DFT results

r²SCAN predicts that a Σ3(112) grain boundary in Cu has an interfacial energy of the grain boundary of 0.679 J m⁻², a GB excess volume of 0.130 Å and a specific resistance AR of 0.105 fΩ m².